Simulation summary

* bare W(110), inhibitor layer of (dimethylamino)trimethylsilane (bound by SiMe3(NMe2) → SiC5H14N* + ½ H2), 1.48 nm² cell, 0.7 molecules per nm²: r²SCAN+rVV10 average Si-W distance in the surface bonds 3.15 Å, average C-W distance in the surface bonds 2.36 Å, average N-W distance in the surface bonds 2.36 Å, mean Bader charge summed over the atoms of a molecule's largest adsorbed fragment -0.60 e, μ_cell(inhibited) − μ_cell(uninhibited), positive for the positive end outward 0.89 e Å